Ga4Al2N4SbP [No. 8] | PBE | P–neighbour distance averaged over the 4 closest atoms 2.366 Å | Sb–neighbour distance averaged over the 4 closest atoms 2.714 Å
GaAlAsP [No. 24] | r2SCAN | P–neighbour distance averaged over the 4 closest atoms 2.374 Å